Simulation summary

- TiMoN(110) surface (No. 109), slab thickness = 5.9 Å: r²SCAN+rVV10 mean density of states in a window of roughly ±0.2 eV centred on E_F 0.878 states/eV per atom
- TiMn2Al (Fm-3m): TM (remark: doubtful) magnetization M 0.7 μ_B/atom
- Zn2TiO4 (No. 227), Al on the Zn site, 1 in every 8 substituted: r2SCAN cell spin magnetic moment 1 μ_B, largest single-site spin moment (m_max) 0.355 μ_B
- chalcopyrite CuInS2 (I-42d), As substituting for Cu, 1 in 8: PBEsol substitution energy E_sub 2.5 eV